reduced-density amorphous InGaZnO4 (ρ = 4.75 g cm⁻³), In atom (bonded to 5 O; 3.73 Å from the defect) at interstitial H (charge -1; as H on metal; nearest metals Ga at 1.5 Å, In at 3.0 Å, Ga at 3.2 Å, Ga at 3.4 Å and Ga at 3.5 Å) by r2SCAN meta-GGA (remark: not checked against measurements; a learned potential made the glass; usually not the lowest form at this charge; without the cell's charged background, about 0.2 eV higher per unit of positive charge; with the core hole its sign may differ) → initial-state In 1s binding-energy shift (relative to its element's mean in the defect-free film) -0.10 eV, initial-state In 1s binding-energy shift (relative to the same atom without the defect) -0.11 eV
reaction acac* → CH3C(O)CC(CH3)O* + H* on Al/Ni-terminated NiAl(110), acac: acetylacetonate by rev-vdW-DF2 (remark: not checked against measurements) → reaction energy (each species adsorbed separately) -0.05 eV
the gas-phase reaction Si(CH3)3(N(C(CH3)(NCH3))(CH3)) → Si(CH3)3(N(C(CH3)(N))(CH3)) + CH3 by optB88-vdW//PBE0-D3(BJ) → reaction enthalpy at 298 K 312.1 kJ/mol
Ga vacancy near the interface of Al2O3 on GaN(0001), 1.6 Å into GaN from interface 2, N-polarity (000-1) face of GaN touching Al2O3, 4 bonds to N by HSE06 hybrid DFT (remark: one site in one model; this method missed its lab check) → transition level above valence band of GaN (-1/-2) 1.98 eV, transition level below conduction band of GaN (-1/-2) 1.23 eV, transition level above valence band of amorphous Al2O3 (-1/-2) 3.44 eV, transition level below conduction band of amorphous Al2O3 (-1/-2) 2.00 eV
CH2C(CH)CH adsorbed on Si-terminated hexagonal MoSi2(10-11) by r2SCAN+rVV10//rev-vdW-DF2 (remark: the same calculation in rev-vdW-DF2 missed its lab check) → formation energy (against CH4(g) and H2(g)) 3.80 eV
reaction SiH2SiH2* → 2 SiH2* on Si-terminated C54-TiSi2(111) by r2SCAN+rVV10//rev-vdW-DF2 (remark: not checked against measurements) → reaction energy (each species adsorbed separately) -0.17 eV
amorphous SiO2 with 4.1 OH per nm², reaction O-[C6H12BO2]* + MoO2Cl2 → O-MoOCl2(O[C6H12BO2])* at a full inhibitor layer of pinacolborane (bound by HBpin + H* → BC6H12O2* + H2; 2.8 per nm²), less one molecule per cell,, 1.45 nm² cell, gas at 10 Pa by transition-state theory on r2SCAN+rVV10 (remark: not checked against measurements; one patch of a glass that a learned potential made; the product can fall back, so it assumes a further step that takes 1 s; the slab has a lower form; with estimated vibrations) → log10 of the net rate per site in s⁻¹, ignoring competing reactions (250 °C) -12.1, log10 of the net rate per site in s⁻¹, ignoring competing reactions (400 °C) -12.5, log10 of the net rate per site in s⁻¹, ignoring competing reactions (550 °C) -12.8
Pca2₁ HfO2 with 6.25% Ca on cation sites, compensated by vacancies on 3.12% of O sites, stress-free, one SQS (Hf30Ca2O62), homogeneous switching, polar layers become spacers and spacers become polar by r2SCAN meta-GGA (remark: the same calculation in r2SCAN+rVV10 missed its lab check; real films switch at far lower fields) → intrinsic coercive field from the path's steepest slope (forward) 11.1 MV/cm, intrinsic coercive field from the path's steepest slope (backward) 6.2 MV/cm
F-adsorbed W(110) (θ = 7.1 F/nm², initially adsorbate-free surface), reaction HF(g) → F(surface) + 1/2 H2(g), simulation cell with a 0.85 nm² cross-section parallel to the surface by r2SCAN+rVV10 (remark: this method missed its lab check) → mean reaction energy (from zero up to this coverage) -1.41 eV
hydroxylated α-Al2O3(0001), with 15.3 bridging OH per nm², ordered monolayer of the aminosilane C22H49NSi (O-H* + R-SiMe2(NMe2) → O-SiMe2R* + HNMe2, R = octadecyl), 2.56 molecules per nm², 2 per cell by BEEF-vdW on rev-vdW-DF2 geometries (remark: not checked against measurements) → reaction energy per molecule (from the uncoated surface and the gas, negative if favourable) -1.17 eV
the aqueous cleavage of the Si-O bond of Si(CH3)(OH)2-OSi(OH)3 (a cluster model of a low-k organosilicate) by HF2⁻, 3 further explicit waters, etchant at 1 mol/L, associative path by r2SCAN-D4/SMD//B3LYP-D4 (remark: this method missed its lab check) → Gibbs energy barrier at 25 °C (largest rise from the reactants or any minimum reached first) 53.1 kJ/mol, log10 of the Eyring rate per bond in s⁻¹ (25 °C, 1 mol/L of etchant) 3.5
H_fcc/Ru(0001) at θ_H = 1, surface Ru atom (bonded to 2 H and 9 Ru, and to C of the adsorbate; 0.1 Å above the adsorbate-free surface's top heavy atom) beside reacted 3-hexyne (turned into C6H11 (with H from the slab, on H and Ru)), surface coverage 0.99 nm⁻² by r2SCAN+rVV10 (remark: other products may be lower) → shortest bond length Ru-H 1.82 Å, longest bond length Ru-H 1.84 Å, shortest bond length Ru-Ru 2.60 Å, longest bond length Ru-Ru 2.78 Å, bond length Ru-C (to the adsorbate) 2.17 Å
Al3O3N glass, one H2O molecule, lowest-energy interstitial site of one cell, centre 2.27 Å from the nearest pristine host atom, shortest contact with the host H···O 1.58 Å, static configuration by r2SCAN+rVV10 (remark: a learned potential made the glass; for the intact gas, which may also react with the glass) → Bader charge of the molecule -0.07 e, longest bond length in the molecule 1.013 Å, largest displacement of an atom of the glass 0.33 Å, strain energy of the glass 0.71 eV
Ag [Fm-3m], indium replacing silver at the intrinsic stacking fault on the (111) plane, with respect to the same site in the bulk by r2SCAN (VASP) (remark: not checked against measurements) → site energy (1.2 Å from the fault's middle, in hexagonal stacking) -0.020 eV, site energy (3.6 Å from the fault's middle, in cubic stacking) -0.003 eV, site energy (5.9 Å from the fault's middle, in cubic stacking) 0.002 eV, site energy (10.7 Å from the fault's middle, in cubic stacking) 0.000 eV
elementary step *H2O + *O → 2 *OH over Rh(211) by harmonic transition-state theory on rev-vdW-DF2 (remark: this method missed its lab check on barriers; the barrier may be too low, as DFT didn't follow the whole path) → log10 of the backward rate constant in s⁻¹ (300 °C, per site at unit coverages) 7.4
free pair of neutral manganese atoms, unrestricted formalism, lowest electronic state obtained by scalar-relativistic r2SCAN → expectation value of S² (1.8 Å apart) 4.75, expectation value of S² (2 Å apart) 5.50, expectation value of S² (2.2 Å apart) 30.17, expectation value of S² (2.4 Å apart) 30.23
gas-phase formation of Ta(OOH)F4 and HF from TaF5 and H2O2 by protonolysis by transition-state theory with Eckart tunneling on ωB97M-V//ωB97X-D3(BJ) (remark: this method missed its lab check on rates) → log10 of the rate constant in cm³ molecule⁻¹ s⁻¹ (100 °C, high-pressure limit) -16.2, log10 of the rate constant in cm³ molecule⁻¹ s⁻¹ (200 °C, high-pressure limit) -15.7, log10 of the rate constant in cm³ molecule⁻¹ s⁻¹ (300 °C, high-pressure limit) -15.3, log10 of the rate constant in cm³ molecule⁻¹ s⁻¹ (400 °C, high-pressure limit) -15.0
Ir(111) surface with a 1/4 ML (2×2) oxygen overlayer in fcc hollow sites, C atom (bonded to 3 H and C) of intact adsorbed EtSH, surface coverage 0.98 nm⁻² by PBEsol ΔSCF on r2SCAN+rVV10 geometries (remark: its lab check passed, but had no case like this; the hole is probably overscreened in this small cell) → core-level C 1s binding energy (from the Fermi level, calibrated to one measured line) 285.16 eV
monoclinic HfO2 [P2_1/c], F–F defect pair (F_O–F_O), lowest-energy configuration for each charge state by HSE06 hybrid DFT (remark: not checked against measurements) → relaxation volume (charge 0) -2.8 Å³, slope of the formation energy with tensile biaxial strain in the (001) plane (charge 0) 43 meV/%, slope of the formation energy with tensile strain under uniaxial stress along [100] (charge 0) 84 meV/%
an O vacancy in amorphous In-Ga-Zn oxide (In:Ga:Zn = 2:1:1), 171-atom sample no. 1, Fermi level at the conduction band minimum, against ½O2 by HISS (remark: a learned potential made the glass; not checked against measurements) → formation energy at the most stable site (charge 0) 2.80 eV
homogeneous gas reaction in which SiF4 and AlH3 swap ligands to yield SiHF3 and AlH2F by PW6B95-D3(BJ)//ωB97X-D3(BJ) (remark: not checked against measurements) → reaction enthalpy at 298 K -45.9 kJ/mol
interstitial H in amorphous In-Ga-Zn oxide (In:Ga:Zn = 1:2:1), 171-atom sample no. 7, Fermi level at the conduction band minimum, against ½H2 by DD-PBE0 (remark: a learned potential made the glass; not checked against measurements; includes a lasting rearrangement of the glass) → formation energy at the most stable site (charge -1, as a hydroxyl beside two trapped electrons) -0.10 eV
B-O5Ta2, substitutional Li on the Ta site, at the chemical-potential limit giving the lowest formation energy, Δμ(Li) = -3.48 eV, Δμ(Ta) = -8.07 eV (elemental references) by r2SCAN with HSE06 band edges (remark: not checked against measurements) → formation energy with Fermi level in mid gap 3.68 eV
unpassivated silicon (100) in the p(2×2) tilted-dimer structure, C atom (in C3H9Si; bonded to 3 H and Si; one of 3 alike) of the adsorbed product of the step SiMe3(NMe2) → SiMe3* + NMe2*, surface coverage 0.85 nm⁻² by r2SCAN ΔSCF on r2SCAN+rVV10 geometries (remark: its lab check passed, but had no case like this; the product may have lower forms) → core-level C 1s binding energy (from the vacuum level of the adsorbate-free surface, calibrated to one measured line) 289.24 eV